{"formula": "Al2BiSb", "sg": "I-42d", "xc": "r²SCAN", "shear modulus [GPa]": 29, "Young modulus [GPa]": 74}
{"formula": "Nb4FeSi", "sg": "P4/mcc", "xc": "r²SCAN+rVV10", "shear modulus [GPa]": 100, "Young modulus [GPa]": 256}
{"formula": "CuGe2Sb3", "sg": "Cc", "xc": "r²SCAN", "shear modulus [GPa]": 30, "Young modulus [GPa]": 76}
{"formula": "BaPd2Al3", "sg": "P6/mmm", "xc": "r²SCAN+rVV10", "shear modulus [GPa]": 33, "Young modulus [GPa]": 89}
{"formula": "Y2GaAs", "sg": "Cmcm", "xc": "r²SCAN+rVV10", "shear modulus [GPa]": 50, "Young modulus [GPa]": 123}
{"formula": "Sb2Se2S", "sg": "R-3m", "xc": "r²SCAN+D4", "shear modulus [GPa]": 21, "Young modulus [GPa]": 52}
{"formula": "Pd6Pt3Cu", "sg": "P21/m", "xc": "r²SCAN", "shear modulus [GPa]": 57, "Young modulus [GPa]": 157}
{"formula": "K2Na5", "sg": "R-3m", "xc": "r²SCAN", "shear modulus [GPa]": 3, "Young modulus [GPa]": 8}
{"formula": "NbSiAs", "sg": "P4/nmm", "xc": "r²SCAN", "shear modulus [GPa]": 103, "Young modulus [GPa]": 255}
{"formula": "VCr2Si6", "sg": "C222", "xc": "r²SCAN", "shear modulus [GPa]": 171, "Young modulus [GPa]": 401}
{"formula": "BaY2F8", "sg": "C2/m", "xc": "r²SCAN", "shear modulus [GPa]": 38, "Young modulus [GPa]": 99}
{"formula": "Y7Mg3Ge8", "sg": "P21", "xc": "r²SCAN", "shear modulus [GPa]": 44, "Young modulus [GPa]": 111}